First-principles data

crystal	space group	system	method	remark	result	expt.
GaCu2Ag	F-43m	-	PET-OMat-S (machine-learned potential)	-	volume per atom 14.2 A^3/atom	-
In4P3As	Amm2	-	DFT (LDA)	-	unit-cell edge length a 4.153 Å; b-axis lattice constant 8.308 Å; lattice parameter c 11.75 Å; volumetric mass density 5.138 g/cm³; average nearest-neighbor distance 2.532 Å	-
Ge2Sb2S5	-	sheet, at the lattice parameters of Ge2Al2S5	DFT (PBE)	-	calculated E_gap 0.00 eV	-
ZnPdPtCo	Pmm2	-	DFT (PBE)	-	maximum distance from Pd to its first-shell neighbors 2.845 Å	-
Mo2Hf4BN	P-3m1	at a pressure of 16 GPa	DFT (PBE)	-	unit-cell edge length a 3.108 Å; lattice parameter c 14.16 Å; volumetric mass density 13.04 g/cm³; average nearest-neighbor distance 2.399 Å; d_min(B–first shell) 2.306 Å; maximum distance from B to its first-shell neighbors 2.306 Å	-
GaBiN2	R-3m	-	PW91	-	DOS within ~0.2 eV of E_F 0.075 states/eV per atom	-
SnAg3P7	P21/m	+3% biaxial strain parallel to (001), zero out-of-plane strain	DFT (r2SCAN)	-	average nearest-neighbor distance 2.338 Å; d_min(Sn–first shell) 2.679 Å; maximum distance from Sn to its first-shell neighbors 2.920 Å	-
GaYO3	P63/mmc	-	DFT (PBEsol)	-	volume per atom 12.3 A^3/atom	-
GePbCSn	P3m1	at a pressure of 1 GPa	rev-vdW-DF2	-	calculated E_gap 0.00 eV	-
1T-PtSe2	P-3m1	-3% uniaxial strain along [1-100]	LDA (VWN)	-	calculated E_gap 0.00 eV	PtSe2 (1T, P-3m1): band gap 0.62 eV (film, bilayer, scanning tunneling spectroscopy)
NiNaTlF4	I4mm	-	vdW-DF-cx	doubtful: it includes the strain energy of another functional's geometry	enthalpy of formation -2.04 eV per atom	-
Pt2Co3Si10	I4/mmm	ε_biax = -0.5% in the (100) plane	DFT (r2SCAN)	-	volume per atom 13.7 A^3/atom	-